According to PBEsol, the Si(B) defect in Li2BF5 [Fddd] (1 out of 4) (remark: doubtful: it relaxed to a cell whose proportions differ from the given one's by over 8%) has a total spin moment ms of the cell of 1 μB and a largest local spin magnetic moment μ_spin of 0.113 μB.
According to PET-OMat-S (machine-learned potential), the Mn(Ru) defect in SrRu2SiP [I4mm] (1 out of 10) has a substitutional energy of 0.7 eV.
According to HSE06, PtNiCu2 [I4/mmm] has an electronic DOS in a window of about ±0.4 eV centered on the Fermi energy of 0.490 states/eV per atom.
According to PBEsol, Sr2Te3Se3 [Cm] has a theoretical energy band gap of 0.7 eV.
According to HSE06, the (11-20) surface of SrMgAu2Ge2 [P-3m1] (8.9 Å film) (remark: doubtful: it includes the strain energy of another functional's geometry) has a surface energy γ of 0.8 J/m².
According to PET-OMat-S (machine-learned potential), the Va(Te)^× defect in IrBiTe [P213] (pure-element reservoirs, 48-atom supercell) has a formation energy E_f of 3.3 eV.
According to PBEsol, the Fe(Al)^× defect (site 3 of 3) in FeIr4Al3 [P4/mmm] (pure-element reservoirs, 32-atom supercell) has a formation energy E_f of 2.0 eV.
At the r2SCAN level, Al3NP2 [P63mc] shows a lattice parameter a of 3.618 angstrom and a c lattice constant of 17.88 angstrom.
At the PBEsol+D3 level, a 2D sheet of InSbS2Se [P21/m] (1-layer) shows an ionisation energy of 5.5 eV.
At the AM05 level, the Hf(Zr) defect in Zr3TiWSi3 [P-6c2] (1 out of 12) shows an electronic DOS in a window of about ±0.4 eV centered on the Fermi energy of 0.605 states/eV per atom.
At the PBEsol level, BaTa2Se6 [C2/m] shows a formation enthalpy of -0.9 eV per atom.
At the SevenNet-0 (machine-learned potential) level, the Sb(Ti) defect in A15 Ti3Ir (1 out of 24) shows a substitutional energy of 0.1 eV.
At the r2SCAN level, BaSr3Ag4As2Sb2 [Cm] shows a ρ_calc of 6.140 g cm⁻³, an avg. NN distance rNN of 2.932 angstrom, a lattice parameter a of 19.20 angstrom, a lattice parameter b of 4.689 angstrom, a c lattice constant of 8.122 angstrom and an interaxial angle β in the conventional cell of 115.0 degrees.
At the HSE03+SOC level, the AuCuSeS3(001) surface [P21/m] (15.3 Å thick film) (remark: doubtful: it includes the strain energy of another functional's geometry) shows a surface energy γ of 0.1 J/m².
According to PBEsol, the Zr(Sc) defect (next to 1 C, 1 N and 4 O) in Sc4CNO2 [I4/mmm] (1 out of 16) has an electronic DOS in a window of about ±0.4 eV centered on the Fermi energy of 0.210 states/eV per atom.
At the HSE06 level, the MnFeGe(010) surface [Pmmn] (5.7 Å thick film) (remark: doubtful: it includes the strain energy of another functional's geometry) shows a surface energy γ of 1.3 J/m².